We ran vdW-DF on Pt4S2SbSe5 [Cm] (two dopants in close proximity) and found that its density of states within about 0.4 eV of the Fermi level is 0.244 states/eV per atom.

When PdPtSTe [Pmm2] is calculated with GGA-PBEsol (remark: doubtful), the density of states within about 0.4 eV of the Fermi level is 0.218 states/eV per atom.

We ran LDA on a neutral Hf monovacancy (VHf) (5-fold site) in Hf4CN2 [I4/mmm] (periodic cell with 35 atoms) and found that its density of states within about 0.4 eV of the Fermi level is 0.397 states/eV per atom.

We ran r²SCAN on a neutral Al-on-Ni antisite (AlNi) in L21-TiNi2Al (periodic cell with 32 atoms) and found that its density of states within about 0.4 eV of the Fermi level is 0.688 states/eV per atom.

When a Zr substitutional on Ti (ZrTi) in TiMo3Al3 [R3] (1 of 5 replaced) is calculated with optB88-vdW, the density of states within about 0.4 eV of the Fermi level is 0.788 states/eV per atom.

We ran GGA-PBEsol on KFeF3 [I4/mcm] and found that its density of states within about 0.4 eV of the Fermi level is 0.637 states/eV per atom, its spin polarisation near the Fermi level is -99.98 % and its largest spin moment on one atom is 3.385 μB. Experiment gives KFeF3 (perovskite, Pm-3m) an ordered moment of 4.4 μB (for Fe, neutron diffraction).

We ran GGA-PBE on a neutral Ta monovacancy (VTa) in TaNb3C3 [R3m] (biaxial ε∥ = +1.5%, (0001) plane in the ordered lattice's basis, cell size 28 atoms) and found that its density of states within about 0.4 eV of the Fermi level is 0.514 states/eV per atom.

When a neutral Cu monovacancy (VCu) in a sheet of copper monotelluride (CuTe) (periodic cell with 32 atoms) is calculated with GGA-PBEsol, the density of states within about 0.4 eV of the Fermi level is 0.350 states/eV per atom.

When Se [Pm-3m] is calculated with optB88-vdW, the density of states within about 0.4 eV of the Fermi level is 0.515 states/eV per atom.

When a neutral Re vacancy in ReRu3 [P63/mmc] (24-atom cell) is calculated with r²SCAN, the density of states within about 0.4 eV of the Fermi level is 0.850 states/eV per atom.

When a Bi substitutional on Sn (BiSn) in ordered Sn0.25Si0.25Ge0.5 [P3m1] (1 of 9 replaced) is calculated with LDA, the density of states within about 0.4 eV of the Fermi level is 0.137 states/eV per atom.

We ran LAK on a Cd substitutional on Au (CdAu) in Au2Bi [Fd-3m] (with 25% cadmium) and found that its density of states within about 0.4 eV of the Fermi level is 0.336 states/eV per atom.

When a neutral N monovacancy (VN) in WC-type niobium nitride [P-6m2] (periodic cell with 36 atoms) is calculated with r²SCAN (remark: doubtful), the density of states within about 0.4 eV of the Fermi level is 0.181 states/eV per atom.

We ran GGA-PBEsol on CoCuAl4 [P4/mmm] and found that its density of states within about 0.4 eV of the Fermi level is 0.462 states/eV per atom.

We ran r²SCAN on ZrTiNbN3 [C2] and found that its density of states within about 0.4 eV of the Fermi level is 0.395 states/eV per atom.

We ran GGA-PBEsol on a Ge substitutional on Al (GeAl) (8-fold site) in MnNi3Al4 [P4/mmm] (with 6.25% germanium) and found that its density of states within about 0.4 eV of the Fermi level is 0.467 states/eV per atom, its spin polarisation near the Fermi level is -13.09 %, its net spin moment of the cell is 7.884 μB and its largest spin moment on one atom is 2.031 μB.